We ran G0W0 from PBEsol on monoclinic AgMnSe2 (Cm, No. 8) and found that its excited-electron lifetime at 2 eV from one-shot GW on top of PBEsol is 2.2 fs, its electron inelastic mean free path at 2 eV (G0W0 on top of PBEsol) is 0.7 nm, its electron inelastic mean free path at 5 eV (G0W0 on top of PBEsol) is 1.4 nm, its quasihole lifetime at 2 eV from one-shot GW on top of PBEsol is 4.5 fs, its PBEsol+G₀W₀ inelastic mean free path (IMFP) of 2 eV holes is 1.2 nm and its majority-to-minority electron IMFP ratio λ↑/λ↓ at 2 eV from G₀W₀ with a PBEsol starting point is 18.0.

We ran G0W0 from PBEsol on Fe2Co (P-3m1) and found that its excited-electron lifetime at 2 eV from one-shot GW on top of PBEsol is 4.3 fs, its electron inelastic mean free path at 2 eV (G0W0 on top of PBEsol) is 1.2 nm, its electron inelastic mean free path at 5 eV (G0W0 on top of PBEsol) is 1.2 nm, its quasihole lifetime at 2 eV from one-shot GW on top of PBEsol is 5.1 fs, its PBEsol+G₀W₀ inelastic mean free path (IMFP) of 2 eV holes is 0.9 nm and its majority-to-minority electron IMFP ratio λ↑/λ↓ at 2 eV from G₀W₀ with a PBEsol starting point is 24.5.